anatase TiO2 with 1 Zn for Ti and 2 F for O in 16 formula units, lowest arrangement found, stress-free, space group P-4m2 / r²SCAN+rVV10 (remark: not checked against measurements) / average Ti–ligand bond length: 1.941 angstrom / smallest nearest-neighbor distance around Ti: 1.826 angstrom / effective CN of Ti atoms: 5.9 / largest Ti displacement magnitude u$_{max}$ from ideal positions: 0.09 angstrom / average Zn–ligand bond length: 2.039 angstrom / smallest nearest-neighbor distance around Zn: 1.997 angstrom
perovskite CaTiO3 with 2 Pb for Ca in 8 formula units, one quasi-random cell, stress-free, space group P42mc / r²SCAN+rVV10 (remark: not checked against measurements) / average Ti–ligand bond length: 1.938 angstrom / smallest nearest-neighbor distance around Ti: 1.824 angstrom / effective CN of Ti atoms: 5.5
α-PbO2-type TiO2 with 1 Ga for Ti and 1 P for Ti in 8 formula units, lowest arrangement found, stress-free, space group C2 / r²SCAN+rVV10 (remark: not checked against measurements; the α-PbO2-type cell's phonons weren't tested) / average Ti–ligand bond length: 1.935 angstrom / effective CN of Ti atoms: 5.6 / average Ga–ligand bond length: 1.985 angstrom / effective CN of Ga atoms: 5.8 / average P–ligand bond length: 1.722 angstrom / effective CN of P atoms: 5.7
brookite TiO$_{2}$ supercell of 16 formula units with 2 Ti replaced by In and 1 O removed, lowest-energy configuration found, zero stress, space group P1 / r²SCAN+rVV10 (remark: not checked against measurements; the brookite cell's phonons weren't tested) / average Ti–ligand bond length: 1.935 angstrom / effective CN of Ti atoms: 5.5 / average In–ligand bond length: 2.107 angstrom / effective CN of In atoms: 5.4